{"formula": "NdZn2Si2", "sg": "I4/mmm", "case": "on the lattice of NdNi2Si2", "xc": "GGA-PBEsol", "mean distance to the nearest neighbour [Å]": 2.437, "mean distance from the Zn site to its 4 nearest neighbours [Å]": 2.367}
{"formula": "cubic lanthanum aluminium oxide", "sg": "#221", "case": "under uniaxial strain of +1% in the [110] direction", "xc": "GGA-PBE", "density [g/cm³]": 6.373, "mean distance to the nearest neighbour [Å]": 2.065, "shortest distance from La to its first shell of neighbours [Å]": 2.694, "longest distance from La to its first shell of neighbours [Å]": 2.723, "mean transverse strain [%]": -0.211, "experiment": "unstrained LaAlO3 (perovskite, R-3c): density = 6.532 g/cm³ (from unit-cell volume)"}
{"formula": "V2F", "sg": "Fmmm", "case": "on the lattice of Ta2F", "xc": "GGA-PBEsol", "remark": "without LO-TO splitting", "highest zone-center phonon [cm-1]": 202}
{"formula": "Hg2SSe", "sg": "#166", "xc": "r²SCAN+SOC", "density of states within about 0.2 eV of the Fermi level [states/eV per atom]": 0.462, "mean Fermi velocity [10⁵ m/s]": 4.640}